DFT results

HSE predicts that Cu as an interstitial at the interface of C49-TiSi2(021) on Si(110) (1.19×10¹⁴ per cm²) (remark: another sort of site lies lower; an idealized interface; the same calculation in r2SCAN failed its lab check) has a Schottky barrier height for electrons, φ_Bn of 0.44 eV and a Schottky barrier height to p-type material, φ_Bp of 0.71 eV.

r²SCAN+rVV10 predicts that R-3m KErTe2(0001) covered by R-3m SnSb2Te4(0001) has an ideal work of separation of 0.34 J/m², a minimum distance across the interface d_min of 3.66 Å and an interfacial dipole energy of 2.59 eV.

r²SCAN+rVV10 gives P-3m1 Sc2C(01-11) on I-42m Cu2HgGeS4(110) (remark: this method failed a lab check: work of separation) an ideal work of separation of 2.56 J/m².

r²SCAN gives Ca5Au3/Ge(111) an interface energy E_int of -0.03 J/m².